## LiAlHf2O6 (space group No. 25)
r2SCAN meta-GGA results
remark: doubtful: two programs disagree under PBEsol
direction-averaged hole mass mh (harmonic mean): 1.798 m_0

## MgZnGaAl3O8 (space group No. 160), under biaxial strain of -1.6% in the (0001) plane
DFT (PBEsol) results
remark: doubtful
direction-averaged hole mass mh (harmonic mean): 1.145 m_0

## titanium(IV) oxide-II (space group No. 60)
GFN1-xTB (tight binding) results
direction-averaged hole mass mh (harmonic mean): 1.084 m_0
experiment: TiO2 (anatase, I41/amd): hole mass 0.8 m_e (298 K)

## Zn5SSe2Te2 (space group No. 160), uniaxial strain ε = +1.2% along [11-20]
DFT (PBE) results
remark: doubtful: the differences between the cells may be largely numerical noise or rounding
direction-averaged hole mass mh (harmonic mean): 0.193 m_0